With PBEsol, we obtain for monoclinic V2MnSn5Si [C2] (+3.6% biaxial strain in the (001) plane) (remark: doubtful) a volume of 18.9 Å³/atom.
With HSE06, we obtain for orthorhombic VAg2 [Immm] (remark: not the ground state; doubtful) a volume of 15.7 Å³/atom.
With r2SCAN, we obtain for tetragonal Co4ZnIn3 [P4/mmm] a volume of 13.9 Å³/atom.
Calculations on RuRh2In3 [I4/mmm] (+0.75% biaxial strain in the (001) plane) with PET-MAD-S 1.6 (machine-learned potential) yield a volume of 16.6 Å³/atom.